Simulation summary

With HSE06, we obtain for a near-interfacial O vacancy in the am-Al$_{2}$O$_{3}$/ZnO(11$\bar{2}$0) heterostructure (1.7 Å into the amorphous Al2O3 from interface 1, at a site bonded to 3 Al) (remark: one site in one model; one charge is only metastable; this method missed its lab check) an ε(+1/0) − E$_{VBM}$, ZnO of 2.77 eV, a conduction band minimum of ZnO minus the (+1/0) charge transition level of -0.25 eV, an E(+1/0) − E$_{V}$, with E$_{V}$ of amorphous Al$_{2}$O$_{3}$ of 2.61 eV and a trap depth below the conduction band of amorphous Al$_{2}$O$_{3}$, +1/0 transition of 2.83 eV.